DFT results

formula; system; method; remark; intensity-weighted ⟨ν̃_harm⟩ [cm⁻¹]
α-quartz SiO2(10-10), vicinal silanol density 7.6 nm⁻²; "band of the rock of CH3 bonded to Si (mixed with the antisymmetric Si-C stretch of CH3 bonded to Si; motion of the slab's own bonds; the 3rd highest in wavenumber of 3 such; 2 modes per cell) at the reacting site after the step O-H* + SiMe3(NMe2) → O-SiMe3* + HNMe2, 1.3 nm² supercell"; rev-vdW-DF2; "such values missed their lab check in r2SCAN+rVV10; the product may have lower forms; less sure, as it couples to atoms that were held"; 673